DFT results

compound; symmetry; case; method; remark; electron effective mass m* [m0]
sulphur; P3_221, #154; biaxial ε_∥ = +0.75%, (0001) plane; PBEsol+D3; -; 0.48
lanthanum lutetium oxide; P-3m1, #164; -; RPBE; -; 1.61
PZO; Pm-3m, #221; fixed PbTiO3 cell; MS2; -; 0.24
B2NP; R3m; -; rSCAN; -; 0.40
In2AlP2As; Imm2; -; LDA; -; 0.08
BAl2P2As; Imm2; -; PBE; doubtful; 0.33
cubic perovskite calcium hafnate; -; -; PBEsol; -; 0.50
CuAlI4; -; sheet, +1% biaxial strain in its plane; PBE+D3(BJ); -; 0.62